MgLu2O4 (Fd-3m) was studied in GGA-PBEsol (remark: doubtful), where its direction-averaged lattice contribution to the thermal conductivity at 300 K equals 13.19 W/m-K and its average κ_L at 300 K (isotopically pure) equals 13.22 W/m-K.